DFT results

Q: What does RPBE ΔSCF on r2SCAN+rVV10 geometries give for a C atom (in C9H9O3Ru; bonded to O and Ru, and to 3 Ru of the surface; one of 2 alike) of the adsorbed product of the step Ru(dmbd)(CO)3 → C9H9O3Ru* + H* (Ru(dmbd)(CO)3 dissociates at a C-H bond of one of the diene's methyls; dmbd = 2,3-dimethylbutadiene) on Ru(0001) with one hcp-bound O atom per four top-layer Ru atoms (2×2 periodicity) (surface coverage 0.99 nm⁻²) (remark: not checked against measurements; the product may have lower forms)?
A: The C 1s core-level shift (work function of the adsorbate-free surface added) with respect to C bound to O and Ru in gaseous Ru(dmbd)(CO)₃ is -2.18 eV.

Task: estimate the RPBE ΔSCF on r2SCAN+rVV10 geometries result for a C atom (in C2H5; bonded to 2 H and C, and to 2 Ru of the surface; one of 2 alike) of reacted GaEt3 (split into C2H5Ga (on Al and Ru) and 2 × C2H5 (on Ru)) on bare (110) face of RuAl (surface coverage 1.00 nm⁻²) (remark: not checked against measurements; other products may be lower).
Answer: core-level C 1s binding-energy shift (relative to C bonded to 2 H, C and Ga in gaseous GaEt3, after adding the adsorbate-free surface's work function) -0.06 eV

Task: estimate the PBEsol ΔSCF on r2SCAN+rVV10 geometries result for a C atom (in CH3AlCl; bonded to 3 H and Al) of the adsorbed product of the step O-H* + AlMe2Cl → O-AlMeCl* + CH4 on α-cristobalite SiO₂(101) surface with 4.9 single silanol groups per nm² (surface coverage 0.61 nm⁻²) (remark: not checked against measurements; the product may have lower forms).
Answer: ΔBE(C 1s) vs. C bonded to 3 H and Al in AlMe2Cl(g) -0.64 eV

Q: What does RPBE ΔSCF on r2SCAN+rVV10 geometries give for a C atom (bonded to 3 H and C; C-C 1.53 Å) of intact adsorbed GaEt3 on p(2×1)-O/Mo(110) (0.5 ML, threefold hollow) (surface coverage 0.89 nm⁻²) (remark: not checked against measurements; at best metastable, as a reacted form is lower)?
A: The ΔBE (C 1s, adsorbate-free surface WF added) vs. C bonded to 3 H and C in TEGa gas is -1.32 eV.

Task: estimate the r2SCAN ΔSCF on r2SCAN+rVV10 geometries result for a C atom (in C4F5; bonded to F and 2 C, and to Si of the surface) of reacted hexafluorobutadiene (split into C4F5 (on Ni and Si) and F (on Si)) on bare NiSi (010) substrate (Pnma axes, b < a, c) (surface coverage 0.89 nm⁻²) (remark: not checked against measurements; the thin slab distorts; the surface is metastable, as it has a lower form; other products may be lower).
Answer: core-level C 1s binding-energy shift (relative to C bonded to 2 C and F in gaseous C4F6, after adding the adsorbate-free surface's work function) -3.72 eV, initial-state part of the C 1s shift (relative to C bonded to 2 C and F in gaseous C4F6, after adding the adsorbate-free surface's work function) -0.70 eV and final-state (screening) part of the C 1s shift (relative to C bonded to 2 C and F in gaseous C4F6, after adding the adsorbate-free surface's work function) -3.02 eV

Q: What does HSE06 ΔSCF give for a C atom (bonded to 4 Si at 1.85 to 2.00 Å; 2.0 Å from the defect's centre; 1.3 Å into the 4H-SiC from the interface at the Si face (0001) of 4H-SiC) at a Si dangling bond (backed by three C) (charge -1; 0.5 Å into the 4H-SiC from the interface at the Si face (0001) of 4H-SiC) in a stack of nitrided SiO2 on the polar faces of 4H-SiC (remark: atoms' shifts narrowly missed their lab check; one small model of the interface)?
A: The C 1s binding energy minus its average over interior sites of the 4H-SiC without the defect is -0.74 eV.

Task: estimate the r2SCAN ΔSCF on r2SCAN+rVV10 geometries result for a C atom (in C5H5Ru; bonded to H, 2 C and Ru; one of 5 alike) of the adsorbed product of the step RuCp2 → Ru(C5H5)* + C5H5* on clean Cu(111) (surface coverage 1.14 nm⁻²) (remark: not checked against measurements; the product may have lower forms).
Answer: C 1s core-level shift relative to C bonded to H, 2 C and Ru in gas-phase RuCp2 (adsorbate-free surface's work function added) -0.66 eV, initial-state part of the C 1s shift (relative to C bonded to H, 2 C and Ru in gaseous RuCp2, after adding the adsorbate-free surface's work function) 1.55 eV and final-state (screening) part of the C 1s shift (relative to C bonded to H, 2 C and Ru in gaseous RuCp2, after adding the adsorbate-free surface's work function) -2.21 eV

Task: estimate the r2SCAN ΔSCF on r2SCAN+rVV10 geometries result for a C atom (bonded to 2 O and C) of intact adsorbed EtCOOH on bare NiAl(110) (coverage 1.08 per nm²) (remark: not checked against measurements).
Answer: C 1s CLS (reference: C bonded to 2 O and C in gas-phase C2H5CO2H, work function φ of the adsorbate-free surface added) -2.36 eV, initial-state part of the C 1s shift (relative to C bonded to 2 O and C in gaseous EtCOOH, after adding the adsorbate-free surface's work function) 2.11 eV and final-state (screening) part of the C 1s shift (relative to C bonded to 2 O and C in gaseous EtCOOH, after adding the adsorbate-free surface's work function) -4.47 eV

Q: What does r2SCAN ΔSCF give for antisite C on the Si sublattice (C_Si) in 4H-SiC (4H polytype, charge 0, on the Si site with 4 C at 1.88 to 1.89 Å, atom: C with 4 C at 1.67 to 1.68 Å, part of the defect) (remark: such values missed their lab check)?
A: The C 1s core-level binding energy shift relative to the average over C sites in the perfect crystal is 3.40 eV, the C 1s initial-state CLS vs. site-averaged C in the defect-free host is 3.60 eV and the screening contribution to the C 1s binding-energy shift vs. the carbon site average in the pristine crystal is -0.20 eV.

Q: What does HSE06 ΔSCF on r2SCAN geometries give for a pair made of a C-on-O substitution and a C-on-O substitution (C_O–C_O) in baddeleyite-type HfO₂ (charge 0, on the O site with 4 Hf at 2.14 to 2.25 Å and the O site with 3 Hf at 2.04 to 2.14 Å, atom: C with 1 C at 1.39 Å and 4 Hf at 2.14 to 2.49 Å, part of the defect) (remark: such values missed their lab check)?
A: The C 1s XPS chemical shift vs. interstitial C (q = +4) is -9.46 eV.

Task: estimate the r2SCAN ΔSCF on r2SCAN+rVV10 geometries result for a C atom (bonded to H and 2 C) of intact adsorbed pyrrole on Al₂O₃(0001) (α phase, clean surface) (surface coverage 0.73 nm⁻²) (remark: not checked against measurements).
Answer: core-level C 1s binding-energy shift (relative to C bonded to H and 2 C in gaseous pyrrole) 0.11 eV, initial-state part of the C 1s shift (relative to C bonded to H and 2 C in gaseous pyrrole) 1.12 eV and final-state (screening) part of the C 1s shift (relative to C bonded to H and 2 C in gaseous pyrrole) -1.01 eV

Q: What does PBEsol ΔSCF on r2SCAN+rVV10 geometries give for a C atom (bonded to 3 H and N; C-N 1.44 Å; one of 7 alike) of intact adsorbed Sn(NMe2)4 on clean a-InGaZnO₄ slab (surface coverage 0.86 nm⁻²) (remark: not checked against measurements; one small patch, and a learned potential made the glass)?
A: The ΔBE(C 1s) relative to C bound to 3 H and N in TDMASn vapor is 0.47 eV.

Q: What does HSE06 ΔSCF on r2SCAN+rVV10 geometries give for a C atom (in C10H24N3W; bonded to N and 3 C; one of 2 alike) of the adsorbed product of the step N-H* + W(NtBu)2(NMe2)2 → N-W(NtBu)2(NMe2)* + HNMe2 on (0001) surface of β-Si₃N₄ with NH₂ and NH coverages of 6.0 and 6.0 nm⁻² (surface coverage 0.67 nm⁻²) (remark: not checked against measurements; the product may have lower forms)?
A: The core-level C 1s binding-energy shift (relative to C bonded to N and 3 C in gaseous W(NtBu)2(NMe2)2) is -0.87 eV.

Task: estimate the r2SCAN ΔSCF on r2SCAN+rVV10 geometries result for a C atom (bonded to 3 H and C) of intact adsorbed EtSH on clean W(110) (surface coverage 0.88 nm⁻²) (remark: not checked against measurements; at best metastable, as a reacted form is lower; a charge-transfer final state, so the main line may lie higher).
Answer: core-level C 1s binding-energy shift (relative to C bonded to 3 H and C in gaseous EtSH, after adding the adsorbate-free surface's work function) -0.68 eV and final-state (screening) part of the C 1s shift (relative to C bonded to 3 H and C in gaseous EtSH, after adding the adsorbate-free surface's work function) -1.93 eV

Task: estimate the PBEsol ΔSCF on r2SCAN+rVV10 geometries result for a C atom (in CH3; bonded to 3 H, and to Zn of the surface) of reacted InMe3 (split into C2H6In (on O) and CH3 (on Zn)) on hydroxylated wurtzite ZnO(0001) (5.6 bridging OH/nm²) (surface coverage 0.92 nm⁻²) (remark: not checked against measurements; the slab has an unscreened polarization field; other products may be lower).
Answer: C 1s CLS (ref.: C bonded to 3 H and In in InMe3 gas) -3.17 eV

Q: What does RPBE ΔSCF on r2SCAN+rVV10 geometries give for a C atom (in C2F3O2; bonded to 2 O and C) of reacted CF3COOH (split into C2F3O2 (on Ti) and H (on N)) on bare (100) face of TiN (surface coverage 0.86 nm⁻²) (remark: not checked against measurements; other products may be lower)?
A: The ΔBE(C 1s) vs. C bonded to 2 O and C in CF₃COOH(g) after adding Φ of the adsorbate-free surface is -5.94 eV.

Q: What does r2SCAN ΔSCF on r2SCAN+rVV10 geometries give for a C atom (bonded to 2 F, and to 2 Ir of the surface) of intact adsorbed CF2 on bare Ir(111) (coverage 0.98 per nm²) (remark: not checked against measurements)?
A: The work-function-corrected C 1s binding energy shift vs. C with 2 bonded F neighbours in CF₂ vapour (Φ of the adsorbate-free surface added) is -5.52 eV, the initial-state C 1s binding energy shift (vs. C bound to 2 F in gaseous CF₂, work function of the adsorbate-free surface added) is 0.18 eV and the relaxation contribution to the C 1s chemical shift relative to C bonded to 2 F in the free CF₂ molecule, after addition of the adsorbate-free substrate's work function is -5.70 eV.

Q: What does r2SCAN ΔSCF on r2SCAN+rVV10 geometries give for a C atom (in CH3; bonded to 3 H, and to Si and Ti of the surface) of reacted GaMe3 (split into C2H6Ga (on Si and Ti) and CH3 (on Si and Ti)) on bare, unpassivated (001) surface of the C54 polymorph of TiSi₂ (surface coverage 0.64 nm⁻²) (remark: not checked against measurements; the thin slab distorts; the surface is metastable, as it has a lower form; other products may be lower)?
A: The C 1s binding energy shift with respect to C bound to 3 H and one Ga in gaseous trimethylgallium after addition of the adsorbate-free substrate's work function is -1.40 eV, the initial-state part of the C 1s shift (relative to C bonded to 3 H and Ga in gaseous GaMe3, after adding the adsorbate-free surface's work function) is 1.16 eV and the final-state (screening) part of the C 1s shift (relative to C bonded to 3 H and Ga in gaseous GaMe3, after adding the adsorbate-free surface's work function) is -2.56 eV.

Task: estimate the PBEsol ΔSCF on r2SCAN+rVV10 geometries result for a C atom (bonded to 3 H and C) of intact adsorbed acetic acid on bare Si(100), with buckled dimers (p(2×2)) (coverage 0.85 per nm²) (remark: not checked against measurements).
Answer: C 1s core-level shift with respect to C bound to 3 H and another C in gaseous AcOH -2.13 eV